TM gives a NbFeGe(100) slab (space group Pnma) (12.5 Å thick film) a work function of 4.88 eV.
r2SCAN meta-GGA predicts that a Pt₂AuCu(112̄0) slab (space group P6₃/mmc) (5.5 Å thick film) has a work function of 5.26 eV.
r2SCAN meta-GGA gives a Rh₂PdZn₃(101) slab (space group P4/mmm) (11.3 Å thick film) a work function of 4.26 eV.
HSE03 predicts that an YNiGe₂(001) slab (space group Cmcm) (8.3 Å thick film) has a work function of 4.15 eV.
AM05 gives a SrMgAg₂Ga₂(101̄0) slab (space group P3̄m1) (11.6 Å thick film) a work function of 3.81 eV.
optB86b-vdW gives a slab model of the (100) surface of Rh₂Ge (approx. thickness 11 Å, Au instead of the outermost Rh) a work function of 4.74 eV.
r2SCAN meta-GGA gives a Rh₄InSe₈(001) slab (space group F4̄3m) (10.5 Å thick film) a work function of 5.44 eV.
r2SCAN meta-GGA gives a Ni₃AgSn₃(010) slab (space group Cm) (6.1 Å thick film) a work function of 4.45 eV.
SOGGA predicts that a CoNiCu₃(112̄0) slab (space group R3m) (6.2 Å thick film) has a work function of 4.46 eV.
mBEEF gives an Ag₂Te₂Se(100) slab (space group C2/m) (10.4 Å thick film) a work function of 5.27 eV.
HSE06 hybrid DFT predicts that a slab model of the (100) surface of Au₂Ag₁₂In₅ (~13 Å thick, indexed on the ordered crystal's axes, outermost In replaced by Sn) has a work function of 4.35 eV.
r2SCAN meta-GGA predicts that a slab model of the (100) surface of Sc₃PdO (~9 Å thick, indexed on the ordered crystal's axes, outermost Sc replaced by In) has a work function of 3.95 eV.
r2SCAN meta-GGA gives a MgYPd₄Sn₂(101̄0) slab (space group R3̄m) (4.0 Å thick film) a work function of 3.51 eV.
v2-sregTM predicts that the (110) surface of Pt3Ni2Au (space group P4/mmm) (3.9 Å film) has a work function of 5.46 eV.
r2SCAN meta-GGA predicts that the (11-20) surface of BaZnSi (space group P63/mmc) (6.4 Å film) has a work function of 3.19 eV.
r²SCAN+SOC gives an ordered Hf₀.₅Zr₂.₅In₂(110) slab (space group P4/mmm) (8.8 Å thick film) a work function of 3.93 eV.
HSE06 hybrid DFT gives a LaYCu₂(110) slab (space group Fm3̄m) (5.0 Å thick film) a work function of 2.80 eV.
HSE06 hybrid DFT gives a slab model of the (100) surface of SrMg₂PtGa (approx. thickness 9 Å, In instead of the outermost Ga) (remark: doubtful) a work function of 3.36 eV.
mBEEF predicts that a slab model of the (010) surface of Sc₆Au₅Ag (roughly 7 Å in thickness, corresponding to a {110} face of the cubic parent) has a work function of 3.66 eV.
GGA-PBEsol predicts that a MgRh₂In(110) slab (space group Fm3̄m) (6.6 Å thick film) has a work function of 4.55 eV.
r2SCAN meta-GGA gives an AuCu₄(010) slab (space group Immm) (3.5 Å thick film) (remark: doubtful) a work function of 4.51 eV.
rMS-RPBEl predicts that the (100) surface of MgPdGa (space group I4mm) (8.1 Å film) has a work function of 3.69 eV.
GGA-PBEsol gives a ZrPt₇Si₂(100) slab (space group I4/mmm) (7.9 Å thick film) a work function of 5.07 eV.
HSE06 hybrid DFT predicts that a SrIr₄Ga₂Ge₄(001) slab (space group I4̄2m) (4.5 Å thick film) has a work function of 4.86 eV.
HSE06 hybrid DFT gives a ScZr₂Co(110) slab (space group Pnma) (7.6 Å thick film) a work function of 3.80 eV.
r²SCAN+D3(BJ)-ATM predicts that an Y₈RuCu₂(110) slab (space group C2/m) (9.6 Å thick film) has a work function of 2.98 eV.
r2SCAN meta-GGA gives the (100) surface of Ni3Cu (space group Imm2) (3.7 Å film) a work function of 4.43 eV.
r2SCAN meta-GGA gives the (11-20) surface of PdCu2Sn2 (space group P-6m2) (8.8 Å film) a work function of 4.64 eV.
DFT-LDA gives a CaAg₂Zn₂(100) slab (space group I4/mmm) (8.3 Å thick film) a work function of 3.96 eV.
r2SCAN meta-GGA predicts that a RbMnP(100) slab (space group P4/nmm) (13.4 Å thick film) has a work function of 2.56 eV.
HSE06 hybrid DFT predicts that the (100) surface of YbNi2P2 (space group I4/mmm) (9.6 Å film) has a work function of 4.06 eV.
r2SCAN meta-GGA predicts that a SrFeCoSi₂(100) slab (space group I4̄m2) (7.9 Å thick film) (remark: doubtful) has a work function of 3.79 eV.